Computed values

formula, space group, method, theoretical band gap [eV]
K4As2Se5, P21/c, HSE06, 2.1
K2PbUTe4, No. 10, HSE06, 1.6
CsTiVBr6, No. 5, HSE06, 2.3
RbPuSnI6, P312, HSE06, 2.4